DFT results

a-Al-Si-O-N (cation ratio Al:Si = 54:46, N/(N+O) = 0.11) by r2SCAN (remark: a learned potential made the glass) => ε(0) 6.53
a-HfTaScTiOx (Hf:Ta:Sc:Ti = 65:21:7:7) by r2SCAN (remark: a learned potential made the glass) => ε(0) 21.2
a-In–As–Te (12 at.% In, 38 at.% As and 50 at.% Te) by r2SCAN (remark: a learned potential made the glass) => ε(0) 22.8
a-BMgSiOx (B:Mg:Si = 69:21:10) by r2SCAN (remark: a learned potential made the glass) => ε(0) 5.05
a-SiMgAlOx (Si:Mg:Al = 39:34:27) by r2SCAN (remark: a learned potential made the glass) => ε(0) 7.58
a-Ge–Te–S (34 at.% Ge, 33 at.% Te and 33 at.% S) by r2SCAN (remark: a learned potential made the glass) => ε(0) 12.8
a-NbGeBiTeOx (Nb:Ge:Bi:Te = 25:13:5:57) by r2SCAN (remark: a learned potential made the glass) => ε(0) 22.4
a-InSnSiOx (In:Sn:Si = 36:34:30) by r2SCAN (remark: a learned potential made the glass) => ε(0) 12.0
a-Si-Al-O-N (cation ratio Si:Al = 67:33, N/(N+O) = 0.37) by r2SCAN (remark: a learned potential made the glass) => ε(0) 7.32
amorphous Al41La30Y21Hf8 oxide by r2SCAN (remark: a learned potential made the glass) => ε(0) 17.0
a-Si–Te–Se (34 at.% Si, 53 at.% Te and 13 at.% Se) by r2SCAN (remark: a learned potential made the glass) => ε(0) 9.43
a-TiNbOx (Ti:Nb = 53:47) by r2SCAN (remark: a learned potential made the glass) => ε(0) 26.4
a-TiNbSiOx (Ti:Nb:Si = 51:32:17) by r2SCAN (remark: a learned potential made the glass) => ε(0) 20.1
amorphous Si71La21B8 oxynitride with 67% N by r2SCAN (remark: a learned potential made the glass) => ε(0) 11.1
a-In–Ge–Te (20 at.% In, 29 at.% Ge and 51 at.% Te) by r2SCAN (remark: a learned potential made the glass) => ε(0) 26.7
a-Ge–As–Se–S (23 at.% Ge, 29 at.% As, 24 at.% Se and 24 at.% S) by r2SCAN (remark: a learned potential made the glass) => ε(0) 11.0